Compound	Symmetry	System	Functional	Result
NbVO4 (100)	I-4m2	3.9 Å film	GGA-PBE	maximum atom-resolved spin moment 1.668 μ_B
AlMoB MAB phase	Cmcm	W incorporated on the Mo sublattice, 5.56% W	r²SCAN	a-axis lattice constant 3.201 Å; b-axis lattice constant 13.97 Å; unit-cell parameter c 3.100 Å; ⟨d_NN⟩ (dopant site, 6-fold coordination) 2.351 Å; relative change in mean atomic volume -0.010 %